Relaxed structures from a DFT study of Ta on Si's site at the Si core of the basal 30° Shockley partial in SiC (P63mc)

They can include metastable forms and reference structures, such as a clean host or a free molecule. Learned potentials proposed many of the starting structures, and made any amorphous part.

The defect in the dipole's cell (C448Si447Ta, charge +1), relaxed in r2SCAN:
896
Lattice="19.1785 -20.1684 -0.681 18.2296 20.1684 0.7312 0 0 12.3107" pbc="T T T"
Si 11.867 0.265 0.046
Si 20.8 -2.198 0.137
C 15.392 -0.33 0.085
C 17.272 -17.957 0.195
Si 20.837 -17.333 0.198
C 20.891 -5.356 0.244
Si 19.097 -4.731 0.23
C 19.042 -2.835 0.158
C 24.442 -2.807 0.177
Si 15.485 -2.219 0.192
C 15.553 -15.435 0.286
C 20.887 -15.442 0.251
Si 19.114 -14.809 0.262
C 19.14 -12.914 0.292
C 24.501 -12.927 0.317
Si 15.585 -12.288 0.324
Si 20.925 -12.292 0.294
C 15.591 -10.404 0.325
C 20.931 -10.399 0.304
Si 17.367 -9.773 0.302
Si 22.712 -9.767 0.328
C 17.36 -7.88 0.284
C 22.703 -7.864 0.322
Si 15.579 -7.262 0.298
Si 20.913 -7.248 0.286
C 15.559 -5.376 0.271
Si 13.778 -4.756 0.311
Si 24.474 -4.708 0.283
C 13.738 -2.863 0.275
Si 10.248 -2.318 0.337
Si 26.231 -2.154 0.25
C 13.805 -12.904 0.363
C 10.257 -10.391 0.425
C 26.288 -10.404 0.39
Si 12.036 -9.774 0.374
C 12.032 -7.893 0.355
Si 10.252 -7.285 0.416
Si 26.286 -7.227 0.406
C 10.248 -5.414 0.421
C 26.283 -5.316 0.38
Si 28.073 -9.775 0.458
C 28.07 -7.862 0.486
Si 8.479 -4.785 0.496
C 8.486 -2.906 0.536
C 31.686 -5.357 0.608
Si 29.916 -4.71 0.565
C 29.982 -2.812 0.645
Si 8.667 0.247 0.593
C 3.222 -2.845 0.669
Si 5 -2.221 0.652
Si 31.783 -2.194 0.713
C 5.075 -0.327 0.751
C 31.891 -0.298 0.846
Si 3.327 0.312 0.78
Si 35.428 0.321 0.843
Si 30.157 0.346 0.92
C 3.426 2.203 0.876
Si 7.05 2.787 0.94
C 8.847 2.115 0.991
C 30.206 2.241 1.026
Si 33.744 2.846 0.964
C 7.09 4.685 0.999
Si 5.303 5.337 0.967
Si 7.112 7.857 1.044
Si 28.484 2.973 1.137
Si 10.697 5.295 1.124
Si 32.019 5.375 1.068
C 10.69 7.211 1.127
C 28.491 4.826 1.158
Si 26.711 5.423 1.234
C 26.709 7.297 1.227
Si 12.474 7.85 1.209
Si 28.488 7.906 1.169
C 12.467 9.75 1.221
Si 24.927 10.4 1.225
C 24.929 12.28 1.222
C 25 2.245 1.302
C 12.497 4.683 1.26
C 23.183 4.751 1.316
Si 16.075 5.349 1.327
Si 21.403 5.373 1.338
C 16.053 7.245 1.285
C 21.384 7.264 1.307
Si 17.828 7.876 1.304
Si 23.154 7.898 1.281
C 17.819 9.764 1.294
C 23.15 9.776 1.264
Si 14.252 10.386 1.265
Si 19.598 10.399 1.292
C 14.259 12.287 1.287
C 19.606 12.292 1.301
Si 12.481 12.915 1.256
Si 17.832 12.914 1.311
Si 23.16 12.909 1.27
C 17.857 14.803 1.344
C 23.175 14.791 1.302
Si 16.089 15.436 1.346
Si 21.413 15.431 1.339
Si 25.072 0.348 1.424
C 14.339 2.189 1.421
C 19.703 2.216 1.422
Si 12.522 2.785 1.354
Si 17.913 2.838 1.423
Si 23.222 2.866 1.363
C 17.864 4.726 1.356
C 16.14 17.332 1.409
Si 17.93 17.963 1.423
C 23.342 -0.301 1.514
Si 19.798 0.323 1.53
C 18.007 19.859 1.5
C 18.054 -0.322 1.571
Si 14.448 0.298 1.598
C 19.933 -17.959 1.724
Si 18.17 -17.329 1.742
C 16.388 -2.847 1.731
C 21.727 -2.824 1.69
Si 18.14 -2.21 1.684
Si 23.496 -2.184 1.685
C 12.66 -0.352 1.693
C 18.216 -15.44 1.795
Si 16.448 -14.805 1.825
Si 21.793 -14.816 1.8
C 21.818 -12.917 1.831
Si 18.251 -12.291 1.835
C 18.259 -10.403 1.84
Si 20.036 -9.77 1.84
C 14.693 -7.882 1.846
C 20.028 -7.873 1.826
Si 18.244 -7.255 1.817
C 18.221 -5.366 1.78
C 23.581 -5.338 1.821
Si 16.436 -4.74 1.792
Si 21.777 -4.721 1.775
C 27.216 -2.728 1.85
Si 12.824 -2.234 1.806
C 16.471 -12.913 1.855
Si 12.924 -12.274 1.912
Si 23.606 -12.297 1.854
C 12.927 -10.398 1.905
C 23.609 -10.398 1.873
Si 14.701 -9.772 1.866
Si 25.392 -9.767 1.921
C 25.386 -7.854 1.93
Si 12.912 -7.266 1.882
Si 23.595 -7.237 1.866
C 12.892 -5.38 1.866
Si 11.112 -4.758 1.943
Si 27.198 -4.666 1.923
Si 9.364 -9.774 1.973
C 9.362 -7.899 1.96
Si 7.59 -7.276 2.021
Si 28.97 -7.231 2.044
C 7.598 -5.401 2.045
C 11.065 -2.832 1.95
C 28.981 -5.322 2.065
Si 5.839 -4.75 2.106
Si 7.665 -2.259 2.118
Si 32.593 -4.726 2.172
C 5.877 -2.856 2.165
C 32.649 -2.828 2.246
Si 2.352 -2.209 2.219
Si 29.068 -2.16 2.166
C 7.827 -0.367 2.196
Si 34.446 -2.202 2.278
C 2.422 -0.314 2.297
Si 0.671 0.319 2.32
Si 6.026 0.287 2.279
Si 27.636 0.549 2.344
C 34.528 -0.306 2.372
Si 32.773 0.331 2.409
C 6.126 2.175 2.447
Si 4.345 2.819 2.433
C 29.276 -0.293 2.458
C 32.848 2.22 2.498
C 4.394 4.713 2.49
Si 9.78 2.726 2.621
Si 31.098 2.863 2.566
C 9.791 4.646 2.628
C 31.126 4.75 2.613
Si 8.001 5.308 2.562
C 8.008 7.221 2.589
C 27.62 2.366 2.698
Si 29.372 5.42 2.689
C 29.377 7.296 2.7
Si 9.793 7.846 2.657
C 9.788 9.753 2.686
Si 25.852 2.92 2.813
C 25.827 4.79 2.79
Si 13.394 5.328 2.801
Si 24.054 5.399 2.838
C 13.376 7.23 2.763
C 18.721 7.255 2.849
C 24.043 7.282 2.817
Si 15.155 7.864 2.812
Si 20.493 7.885 2.844
Si 25.817 7.906 2.772
C 15.146 9.757 2.81
C 20.487 9.77 2.829
C 25.815 9.777 2.756
Si 11.572 10.388 2.751
Si 16.928 10.393 2.831
Si 22.263 10.403 2.808
C 11.573 12.297 2.779
C 16.936 12.29 2.846
C 22.269 12.29 2.811
Si 15.159 12.912 2.836
Si 20.498 12.915 2.84
C 11.606 2.135 2.896
C 22.354 2.23 2.92
Si 15.236 2.824 2.948
Si 20.572 2.85 2.946
C 15.19 4.713 2.867
C 20.526 4.736 2.889
Si 18.743 5.362 2.887
C 15.186 14.805 2.87
C 20.52 14.801 2.873
Si 18.754 15.435 2.892
C 26.05 -0.251 2.978
Si 22.439 0.337 3.035
C 17.035 2.206 2.972
C 18.799 17.329 2.951
C 15.399 -0.335 3.129
C 20.695 -0.311 3.085
Si 17.143 0.311 3.084
C 19.044 -2.834 3.235
Si 20.805 -2.199 3.207
C 17.272 -17.957 3.272
Si 20.838 -17.333 3.274
C 20.888 -15.442 3.329
Si 19.114 -14.81 3.339
C 15.56 -5.377 3.345
C 20.892 -5.355 3.32
Si 19.098 -4.73 3.306
C 13.738 -2.868 3.331
C 24.446 -2.789 3.257
Si 15.485 -2.223 3.256
Si 26.232 -2.116 3.29
Si 11.789 0.255 3.295
C 15.554 -15.434 3.363
C 13.806 -12.904 3.44
C 19.14 -12.914 3.369
C 24.499 -12.924 3.395
Si 15.585 -12.288 3.401
Si 20.925 -12.292 3.371
C 15.591 -10.404 3.399
C 20.931 -10.399 3.382
Si 17.367 -9.773 3.379
Si 22.712 -9.767 3.404
C 12.033 -7.893 3.432
C 17.36 -7.881 3.36
C 22.703 -7.864 3.398
Si 15.58 -7.262 3.375
Si 20.914 -7.248 3.363
C 26.282 -5.303 3.447
Si 13.779 -4.758 3.383
Si 24.477 -4.694 3.358
C 10.256 -10.389 3.503
C 26.288 -10.405 3.468
Si 12.036 -9.774 3.45
Si 28.072 -9.772 3.535
Si 10.252 -7.287 3.484
Si 26.286 -7.218 3.477
C 10.247 -5.416 3.491
C 28.068 -7.857 3.563
Si 8.476 -4.79 3.584
Si 29.901 -4.703 3.639
C 8.473 -2.917 3.647
Si 10.227 -2.317 3.598
C 31.677 -5.352 3.685
C 3.223 -2.844 3.741
C 29.943 -2.805 3.713
Si 5.002 -2.221 3.722
Si 31.76 -2.187 3.787
C 5.084 -0.327 3.794
Si 3.331 0.312 3.837
Si 8.593 0.262 3.842
C 31.865 -0.293 3.938
Si 35.43 0.322 3.921
Si 30.11 0.355 4.006
C 3.429 2.202 3.951
Si 7.036 2.802 4.026
Si 33.744 2.847 4.041
Si 5.3 5.342 4.046
C 8.812 2.139 4.087
C 30.206 2.241 4.108
C 7.082 4.695 4.078
Si 32.02 5.376 4.145
Si 7.111 7.857 4.122
C 10.217 -0.507 4.16
Si 28.477 2.932 4.22
C 28.486 4.804 4.239
Si 10.699 5.295 4.199
C 10.691 7.211 4.204
Si 28.487 7.909 4.246
C 12.502 4.688 4.331
Si 26.713 5.42 4.31
C 26.71 7.296 4.304
Si 12.474 7.85 4.286
C 12.466 9.752 4.299
C 23.15 9.777 4.341
Si 14.251 10.388 4.343
Si 24.927 10.401 4.302
C 24.93 12.282 4.299
Si 12.477 12.92 4.333
Si 23.16 12.909 4.345
C 24.995 2.266 4.377
Si 12.535 2.795 4.425
Si 23.219 2.872 4.436
C 17.863 4.725 4.434
C 23.18 4.756 4.392
Si 16.074 5.348 4.405
Si 21.402 5.376 4.415
C 16.052 7.244 4.363
C 21.384 7.266 4.384
Si 17.827 7.876 4.382
Si 23.153 7.899 4.358
C 17.819 9.764 4.371
Si 19.598 10.399 4.37
C 14.256 12.29 4.365
C 19.606 12.292 4.379
Si 17.832 12.914 4.389
C 17.858 14.803 4.422
C 23.176 14.792 4.375
Si 16.089 15.436 4.424
Si 21.413 15.431 4.415
Si 25.102 0.379 4.477
C 14.355 2.191 4.493
C 19.7 2.216 4.5
Si 17.91 2.836 4.501
C 16.142 17.332 4.487
Si 17.931 17.963 4.501
C 18.035 -0.32 4.65
C 23.356 -0.287 4.576
Si 19.787 0.322 4.605
C 18.007 19.859 4.579
Si 23.489 -2.172 4.746
C 12.845 -0.367 4.75
Si 14.533 0.298 4.66
C 19.935 -17.96 4.801
Si 18.171 -17.329 4.82
Si 21.777 -4.719 4.849
C 16.376 -2.843 4.807
C 21.724 -2.82 4.763
Si 18.132 -2.209 4.758
C 18.216 -15.44 4.873
Si 16.448 -14.805 4.903
Si 21.79 -14.812 4.878
C 16.47 -12.912 4.932
C 21.817 -12.914 4.909
Si 18.251 -12.291 4.913
Si 23.605 -12.297 4.932
C 18.258 -10.402 4.918
Si 14.706 -9.777 4.944
Si 20.036 -9.77 4.917
C 14.704 -7.894 4.924
C 20.026 -7.873 4.903
Si 18.242 -7.254 4.894
Si 23.594 -7.235 4.939
C 12.926 -5.419 4.943
C 18.218 -5.365 4.856
C 23.579 -5.336 4.894
Si 16.43 -4.738 4.869
C 27.196 -2.729 4.901
Si 12.87 -2.261 4.88
Si 12.925 -12.273 4.989
C 12.928 -10.397 4.983
C 23.609 -10.397 4.95
Si 25.393 -9.765 4.997
C 9.365 -7.891 5.039
C 25.386 -7.849 5.005
Si 12.929 -7.286 4.96
Si 11.152 -4.838 5.017
Si 27.19 -4.66 4.99
C 11.165 -3.009 5.02
Si 9.366 -9.77 5.051
Si 7.588 -7.277 5.1
Si 28.968 -7.229 5.12
C 7.59 -5.405 5.125
C 28.974 -5.32 5.142
Si 5.83 -4.756 5.184
Si 32.59 -4.726 5.245
C 5.844 -2.87 5.245
Si 7.602 -2.251 5.2
Si 29.028 -2.146 5.235
C 32.645 -2.829 5.314
Si 2.359 -2.209 5.297
C 7.615 -0.358 5.297
Si 34.444 -2.201 5.35
C 2.441 -0.313 5.373
C 34.531 -0.306 5.446
Si 0.679 0.318 5.397
Si 5.929 0.303 5.371
C 29.166 -0.262 5.518
Si 32.781 0.333 5.475
C 6.101 2.189 5.528
Si 4.334 2.831 5.513
C 32.851 2.221 5.575
Si 31.101 2.866 5.638
C 4.388 4.721 5.569
Si 8.003 5.309 5.639
Si 9.799 2.739 5.688
C 9.796 4.653 5.705
C 31.127 4.752 5.689
C 8.008 7.222 5.667
Si 9.794 7.846 5.734
C 27.59 2.377 5.77
Si 29.373 5.425 5.757
C 13.374 7.228 5.842
C 29.377 7.298 5.774
Si 25.817 7.907 5.849
C 9.788 9.755 5.763
C 25.816 9.78 5.833
Si 11.571 10.39 5.828
C 10.243 -0.516 5.899
Si 25.835 2.943 5.882
C 15.188 4.712 5.948
C 25.822 4.805 5.868
Si 13.392 5.325 5.881
Si 24.049 5.406 5.915
C 18.721 7.255 5.927
C 24.041 7.287 5.894
Si 15.154 7.864 5.89
Si 20.493 7.886 5.921
C 15.145 9.758 5.887
C 20.487 9.771 5.907
Si 16.927 10.393 5.908
Si 22.263 10.404 5.886
C 11.571 12.3 5.857
C 16.934 12.29 5.923
C 22.27 12.292 5.888
Si 15.157 12.913 5.913
Si 20.499 12.915 5.918
C 15.183 14.806 5.947
C 25.941 -0.271 6.029
C 11.637 2.154 5.956
C 22.353 2.234 5.996
Si 15.232 2.823 6.029
Si 20.571 2.851 6.022
C 20.526 4.738 5.966
Si 18.743 5.362 5.964
C 20.521 14.802 5.95
Si 18.755 15.436 5.97
C 18.803 17.331 6.029
Si 22.439 0.344 6.097
Si 27.592 0.56 6.119
C 17.033 2.206 6.054
C 15.392 -0.33 6.24
C 20.696 -0.31 6.156
Si 11.867 0.265 6.201
Si 17.139 0.312 6.182
C 17.272 -17.957 6.35
C 19.038 -2.835 6.307
C 24.416 -2.799 6.331
Si 15.485 -2.219 6.346
Si 20.794 -2.198 6.274
Si 26.177 -2.119 6.316
Si 20.837 -17.333 6.354
C 15.553 -15.435 6.441
C 20.888 -15.442 6.407
Si 19.114 -14.809 6.417
C 19.14 -12.914 6.447
Si 20.925 -12.292 6.449
C 17.36 -7.88 6.439
Si 20.913 -7.248 6.439
C 15.559 -5.376 6.426
C 20.89 -5.355 6.394
Si 19.096 -4.73 6.381
Si 24.465 -4.701 6.432
C 13.739 -2.863 6.43
C 13.805 -12.904 6.518
C 24.502 -12.926 6.473
Si 15.585 -12.288 6.48
C 15.591 -10.404 6.48
C 20.931 -10.399 6.46
C 26.288 -10.402 6.545
Si 12.036 -9.774 6.53
Si 17.367 -9.773 6.458
Si 22.711 -9.767 6.481
C 12.032 -7.893 6.511
C 22.703 -7.864 6.474
Si 15.58 -7.261 6.453
C 26.276 -5.3 6.521
Si 13.778 -4.756 6.466
Si 10.248 -2.318 6.492
C 10.257 -10.391 6.58
Si 28.072 -9.772 6.612
C 28.067 -7.855 6.641
Si 10.252 -7.285 6.572
Si 26.284 -7.22 6.553
C 10.249 -5.414 6.576
Si 8.479 -4.785 6.651
Si 29.903 -4.702 6.708
C 8.486 -2.906 6.692
Si 8.667 0.247 6.748
C 31.677 -5.351 6.761
C 3.222 -2.845 6.825
C 29.951 -2.801 6.771
Si 5 -2.221 6.808
Si 31.772 -2.19 6.854
C 5.075 -0.327 6.906
Si 3.327 0.312 6.936
C 31.884 -0.297 6.998
Si 35.427 0.322 6.997
C 3.426 2.203 7.032
Si 30.151 0.349 7.063
C 8.847 2.115 7.146
Si 7.05 2.787 7.096
Si 33.743 2.846 7.118
Si 5.303 5.337 7.123
C 30.202 2.243 7.179
C 7.09 4.685 7.154
Si 32.019 5.376 7.223
Si 7.112 7.858 7.2
Si 28.484 2.982 7.287
C 28.491 4.832 7.312
Si 10.698 5.296 7.28
C 10.69 7.212 7.283
Si 28.488 7.907 7.324
C 24.987 2.278 7.448
C 12.497 4.683 7.415
Si 26.71 5.426 7.388
C 16.053 7.245 7.44
C 26.708 7.299 7.383
Si 12.473 7.851 7.364
Si 23.153 7.899 7.436
C 12.466 9.753 7.376
C 17.819 9.765 7.449
C 23.15 9.777 7.419
Si 14.251 10.388 7.42
Si 19.598 10.399 7.448
Si 24.927 10.4 7.381
C 14.255 12.29 7.442
C 24.929 12.28 7.378
Si 12.477 12.92 7.41
Si 23.16 12.909 7.425
Si 25.042 0.398 7.543
Si 12.522 2.785 7.509
Si 23.211 2.88 7.514
C 17.864 4.726 7.511
C 23.177 4.76 7.471
Si 16.075 5.35 7.482
Si 21.399 5.378 7.493
C 21.383 7.267 7.462
Si 17.828 7.876 7.459
C 19.606 12.292 7.456
Si 17.831 12.914 7.466
C 17.857 14.804 7.499
C 23.176 14.791 7.457
Si 16.087 15.437 7.5
Si 21.413 15.431 7.495
C 14.339 2.189 7.576
C 19.703 2.217 7.577
Si 17.913 2.838 7.578
C 16.138 17.333 7.562
Si 17.929 17.964 7.577
C 18.054 -0.322 7.726
C 23.329 -0.289 7.665
Si 19.797 0.323 7.683
C 18.006 19.859 7.655
C 21.699 -2.822 7.834
Si 18.14 -2.21 7.837
Si 23.448 -2.171 7.804
C 12.661 -0.352 7.849
Si 14.448 0.298 7.754
C 19.932 -17.959 7.879
Si 18.169 -17.328 7.897
C 18.222 -5.365 7.934
Si 16.436 -4.74 7.946
Si 21.767 -4.72 7.926
C 16.388 -2.847 7.885
C 27.241 -2.741 7.909
C 18.216 -15.44 7.95
Si 16.448 -14.805 7.98
Si 21.793 -14.816 7.955
C 16.471 -12.913 8.01
C 21.819 -12.916 7.986
Si 18.251 -12.291 7.991
Si 23.606 -12.296 8.009
C 18.259 -10.402 7.996
C 23.609 -10.396 8.027
Si 14.701 -9.772 8.022
Si 20.036 -9.77 7.995
C 14.693 -7.881 8.001
C 20.028 -7.872 7.981
Si 12.912 -7.266 8.038
Si 18.244 -7.254 7.971
Si 23.591 -7.241 8.017
C 12.893 -5.38 8.021
C 23.572 -5.342 7.969
Si 12.825 -2.234 7.962
Si 12.924 -12.274 8.067
C 12.927 -10.398 8.06
Si 9.364 -9.774 8.128
Si 25.393 -9.763 8.075
C 9.362 -7.899 8.116
C 25.387 -7.844 8.085
Si 11.112 -4.758 8.098
Si 27.197 -4.687 8.057
C 11.065 -2.832 8.106
Si 7.59 -7.276 8.177
Si 28.97 -7.232 8.197
C 7.598 -5.401 8.2
C 28.98 -5.317 8.219
Si 5.839 -4.75 8.262
Si 32.59 -4.725 8.324
C 5.877 -2.856 8.321
Si 7.665 -2.259 8.273
Si 29.108 -2.152 8.321
C 32.642 -2.826 8.393
Si 2.352 -2.209 8.375
Si 34.443 -2.201 8.429
C 7.826 -0.367 8.352
Si 6.026 0.287 8.435
C 2.422 -0.314 8.452
C 34.525 -0.306 8.526
Si 0.671 0.319 8.475
Si 27.648 0.577 8.468
C 29.273 -0.289 8.616
Si 32.77 0.331 8.563
C 6.126 2.175 8.603
Si 4.345 2.819 8.588
C 4.395 4.713 8.646
C 32.847 2.219 8.653
Si 31.096 2.863 8.722
Si 8.001 5.308 8.717
C 8.008 7.222 8.744
Si 9.78 2.726 8.776
C 9.791 4.646 8.783
C 31.125 4.749 8.768
Si 29.372 5.421 8.846
Si 9.793 7.847 8.812
C 9.788 9.756 8.84
C 27.622 2.379 8.852
C 25.826 4.793 8.946
C 13.376 7.23 8.918
C 29.376 7.296 8.855
Si 25.817 7.906 8.929
C 25.815 9.778 8.912
Si 11.572 10.389 8.906
C 11.572 12.3 8.935
Si 25.849 2.925 8.966
C 15.19 4.713 9.022
C 20.525 4.737 9.045
Si 13.394 5.328 8.956
Si 18.742 5.362 9.043
Si 24.052 5.402 8.994
C 18.721 7.255 9.005
C 24.043 7.283 8.972
Si 15.155 7.865 8.967
Si 20.493 7.886 9
C 15.146 9.758 8.964
C 20.487 9.771 8.985
Si 16.928 10.393 8.986
Si 22.263 10.403 8.964
C 16.935 12.29 9
C 22.269 12.29 8.966
Si 15.158 12.913 8.99
Si 20.498 12.915 8.996
C 15.183 14.806 9.024
C 20.519 14.801 9.028
Si 18.754 15.435 9.047
C 26.019 -0.156 9.083
C 11.606 2.135 9.052
C 17.036 2.206 9.127
C 22.354 2.234 9.077
Si 15.236 2.824 9.104
Si 20.57 2.851 9.102
C 18.799 17.329 9.106
C 20.693 -0.31 9.242
Si 17.144 0.311 9.24
Si 22.431 0.343 9.19
C 15.4 -0.334 9.285
C 17.272 -17.957 9.427
Si 20.838 -17.333 9.43
C 19.041 -2.834 9.392
C 24.322 -2.823 9.387
Si 15.486 -2.223 9.412
Si 20.797 -2.197 9.362
Si 11.789 0.254 9.45
C 15.553 -15.435 9.518
C 20.888 -15.442 9.484
Si 19.114 -14.81 9.494
C 19.141 -12.914 9.525
Si 20.925 -12.292 9.526
C 20.931 -10.399 9.537
Si 17.367 -9.773 9.535
C 17.36 -7.88 9.516
Si 15.58 -7.262 9.531
Si 20.913 -7.247 9.518
C 15.56 -5.377 9.5
C 20.891 -5.353 9.476
Si 13.78 -4.758 9.538
Si 19.096 -4.73 9.462
Si 24.446 -4.723 9.511
C 13.739 -2.867 9.487
Ta 26.24 -2.132 9.525
C 13.806 -12.904 9.595
C 24.499 -12.923 9.55
Si 15.585 -12.288 9.556
C 15.592 -10.404 9.555
C 26.288 -10.403 9.623
Si 12.036 -9.774 9.606
Si 22.711 -9.768 9.56
C 12.033 -7.893 9.588
C 22.703 -7.864 9.554
Si 10.252 -7.287 9.64
Si 26.285 -7.217 9.636
C 10.247 -5.416 9.647
C 26.282 -5.273 9.611
C 10.256 -10.39 9.659
Si 28.071 -9.772 9.69
C 28.068 -7.854 9.719
Si 8.476 -4.79 9.74
C 31.681 -5.355 9.839
Si 29.908 -4.709 9.797
C 8.474 -2.917 9.802
Si 10.227 -2.317 9.753
C 3.222 -2.844 9.896
C 29.957 -2.808 9.874
Si 5.001 -2.221 9.877
Si 31.773 -2.188 9.943
C 5.084 -0.326 9.95
Si 3.331 0.312 9.993
Si 8.593 0.262 9.998
C 31.867 -0.294 10.094
Si 35.429 0.322 10.076
C 3.429 2.202 10.106
Si 30.113 0.354 10.17
C 8.812 2.139 10.243
Si 7.036 2.802 10.181
Si 33.743 2.847 10.196
C 7.082 4.696 10.233
Si 5.3 5.342 10.201
C 10.217 -0.507 10.315
C 30.206 2.239 10.265
Si 32.02 5.375 10.301
Si 7.111 7.857 10.277
Si 28.479 2.932 10.38
C 28.486 4.803 10.396
Si 10.699 5.296 10.354
C 10.691 7.211 10.359
Si 12.474 7.849 10.441
Si 28.487 7.908 10.403
C 24.996 2.268 10.537
C 12.502 4.688 10.486
C 23.181 4.756 10.549
Si 26.713 5.418 10.468
C 16.052 7.244 10.518
C 21.384 7.265 10.54
C 26.709 7.295 10.46
Si 17.828 7.876 10.537
Si 23.153 7.899 10.514
C 12.467 9.751 10.453
C 17.819 9.764 10.527
C 23.15 9.777 10.497
Si 14.252 10.387 10.498
Si 19.598 10.399 10.526
Si 24.927 10.401 10.458
C 14.258 12.288 10.52
C 19.606 12.292 10.534
C 24.93 12.282 10.454
Si 12.48 12.917 10.489
Si 17.831 12.914 10.544
Si 23.16 12.909 10.501
C 23.176 14.792 10.53
C 14.356 2.191 10.648
Si 12.535 2.795 10.58
Si 23.216 2.873 10.595
C 17.863 4.725 10.59
Si 16.074 5.348 10.561
Si 21.401 5.376 10.571
C 17.857 14.803 10.577
Si 16.088 15.436 10.578
Si 21.413 15.431 10.57
C 16.139 17.332 10.64
C 23.352 -0.289 10.735
Si 25.087 0.389 10.653
C 19.701 2.216 10.657
Si 17.911 2.836 10.657
Si 17.929 17.963 10.655
C 18.007 19.859 10.734
C 18.036 -0.32 10.807
Si 14.533 0.297 10.816
Si 19.788 0.322 10.765
C 21.711 -2.822 10.929
Si 18.134 -2.209 10.918
Si 23.464 -2.172 10.932
C 12.845 -0.367 10.905
C 19.935 -17.96 10.956
Si 18.17 -17.33 10.975
C 18.216 -15.44 11.028
Si 21.79 -14.812 11.034
Si 18.242 -7.254 11.05
C 18.218 -5.365 11.013
Si 16.431 -4.738 11.025
Si 21.771 -4.721 11.01
C 16.378 -2.843 10.965
Si 12.87 -2.261 11.036
Si 16.448 -14.805 11.058
C 16.47 -12.912 11.088
C 21.817 -12.914 11.064
Si 12.925 -12.274 11.144
Si 18.251 -12.291 11.068
Si 23.605 -12.296 11.088
C 12.928 -10.397 11.138
C 18.258 -10.402 11.073
C 23.609 -10.397 11.106
Si 14.706 -9.777 11.099
Si 20.036 -9.77 11.073
C 14.704 -7.894 11.079
C 20.027 -7.872 11.059
Si 12.929 -7.286 11.115
Si 23.592 -7.241 11.098
C 12.926 -5.419 11.099
C 23.575 -5.341 11.056
Si 9.366 -9.77 11.206
Si 25.393 -9.765 11.152
C 9.365 -7.891 11.194
C 25.387 -7.847 11.162
Si 11.152 -4.838 11.172
Si 27.227 -4.7 11.188
C 11.166 -3.009 11.175
C 27.322 -2.8 11.2
Si 7.588 -7.277 11.256
Si 28.978 -7.243 11.279
C 7.59 -5.405 11.281
C 28.998 -5.343 11.302
Si 5.83 -4.756 11.34
Si 32.594 -4.728 11.403
C 5.844 -2.87 11.4
Si 7.602 -2.251 11.355
Si 29.093 -2.16 11.439
C 32.65 -2.831 11.473
Si 2.359 -2.209 11.452
Si 34.447 -2.202 11.507
C 7.615 -0.358 11.452
C 2.44 -0.313 11.528
Si 5.929 0.303 11.526
C 34.533 -0.307 11.601
Si 0.679 0.318 11.553
Si 32.783 0.332 11.633
C 29.179 -0.27 11.683
C 6.101 2.189 11.683
C 32.851 2.22 11.73
Si 4.334 2.831 11.668
C 4.388 4.721 11.724
Si 9.799 2.739 11.844
Si 31.101 2.865 11.796
C 31.127 4.751 11.845
Si 8.002 5.309 11.794
C 8.008 7.222 11.822
C 27.594 2.366 11.927
C 9.796 4.653 11.86
Si 29.373 5.422 11.915
C 29.377 7.296 11.93
Si 9.794 7.846 11.889
C 9.789 9.754 11.918
Si 25.842 2.932 12.049
C 25.823 4.797 12.026
Si 13.392 5.324 12.037
C 13.374 7.228 11.997
Si 15.154 7.863 12.045
Si 25.818 7.906 12.005
C 15.145 9.757 12.042
C 25.816 9.779 11.989
Si 11.575 10.385 11.984
Si 22.263 10.403 12.041
C 11.578 12.291 12.013
C 22.27 12.292 12.044
C 10.243 -0.516 12.055
C 11.637 2.154 12.111
C 15.188 4.712 12.103
C 20.527 4.736 12.122
Si 18.744 5.361 12.12
Si 24.051 5.402 12.072
C 18.722 7.255 12.082
C 24.042 7.284 12.05
Si 20.494 7.885 12.077
C 20.487 9.77 12.062
Si 16.928 10.392 12.064
C 16.936 12.289 12.078
Si 15.159 12.911 12.069
Si 20.498 12.915 12.073
C 15.186 14.804 12.102
C 20.521 14.802 12.106
Si 18.755 15.436 12.125
C 25.963 -0.306 12.174
C 17.033 2.206 12.209
C 22.357 2.23 12.155
Si 15.232 2.823 12.184
Si 20.573 2.85 12.18
C 18.802 17.331 12.184
C 20.7 -0.311 12.317
Si 17.139 0.312 12.339
Si 22.444 0.34 12.266
Si 27.601 0.55 12.292
